Computed values

Compound, System, Method, Remark, O K-edge absorption onset shift relative to the same atom without the defect [eV], O K-edge XAS centroid shift vs. the same atom in the defect-free structure [eV]
amorphous ternary oxide containing indium and gallium in a mole ratio of 1 to 2, "O atom (neighbours Ga at 1.95 Å (which has 5 O), In at 2.10 Å (6 O), In at 2.11 Å (6 O); 3.62 Å from the defect) at an O vacancy (charge 0; the missing O was bonded to 2 In and 1 Ga; nearest metals Ga at 1.6 Å, In at 1.9 Å, In at 2.4 Å, Ga at 3.0 Å and Ga at 3.4 Å)", r²SCAN with half a core hole, such values missed their lab check; a learned potential made the glass, 0.25, 0.32
amorphous oxide with a metal composition of In:Ga:Zn = 2:3:1, "O atom (neighbours Ga at 1.82 Å (which has 5 O), Ga at 1.86 Å (5 O), In at 2.07 Å (5 O); 3.01 Å from the defect) at an O vacancy (charge 0; the missing O was bonded to 1 In and 2 Ga; nearest metals Ga at 1.6 Å, Ga at 1.6 Å, In at 2.3 Å, Ga at 3.5 Å and Ga at 3.8 Å)", LAK with a full core hole on r²SCAN geometries, such values missed their lab check; a learned potential made the glass, -0.80, -0.05
amorphous Ga-Zn oxide (Ga:Zn = 1:1), "O atom (neighbours Ga at 1.81 Å (which has 4 O), Zn at 1.91 Å (4 O), Zn at 1.96 Å (4 O); 2.28 Å from the defect) at an O vacancy (charge +2; the missing O was bonded to 2 Ga and 1 Zn; nearest metals Ga at 2.0 Å, Ga at 2.1 Å, Zn at 2.1 Å, Ga at 2.2 Å and Ga at 3.2 Å)", r²SCAN with a full core hole, such values missed their lab check; a learned potential made the glass; includes a lasting rearrangement of the glass, -0.98, 0.12
amorphous ternary oxide containing gallium and zinc in a mole ratio of 5 to 1, "O atom (of a hydroxyl; neighbours Ga at 1.89 Å (which has 4 O), Zn at 2.02 Å (4 O), Zn at 2.20 Å (5 O); H at 1.007 Å; 1.01 Å from the defect) at interstitial H (charge +1; as a hydroxyl; nearest metals Ga at 2.4 Å, Zn at 2.5 Å, Zn at 2.5 Å, Ga at 2.6 Å and Ga at 2.8 Å)", r²SCAN with a full core hole, such values missed their lab check; a learned potential made the glass, 1.98, 0.98
amorphous ternary oxide containing indium and gallium in a mole ratio of 3 to 1, "O atom (neighbours Ga at 1.87 Å (which has 4 O), Ga at 1.94 Å (3 O), In at 2.21 Å (6 O); 3.27 Å from the defect) at an O vacancy (charge 0; the missing O was bonded to 2 In and 2 Ga; nearest metals Ga at 1.5 Å, Ga at 1.7 Å, In at 2.5 Å, In at 2.7 Å and In at 3.6 Å)", LAK with a full core hole on r²SCAN geometries, such values missed their lab check; a learned potential made the glass, -0.27, 0.06
amorphous ternary oxide containing indium and zinc in a mole ratio of 1 to 2, "O atom (of a hydroxyl; neighbours Zn at 2.05 Å (which has 4 O), Zn at 2.23 Å (4 O), In at 2.29 Å (6 O), Zn at 2.44 Å (5 O); H at 0.972 Å; 0.97 Å from the defect) at interstitial H (charge +1; as a hydroxyl; nearest metals Zn at 2.4 Å, Zn at 2.6 Å, Zn at 2.6 Å, In at 2.7 Å and Zn at 2.8 Å)", LAK with a full core hole on r²SCAN geometries, such values missed their lab check; a learned potential made the glass, 2.04, 0.81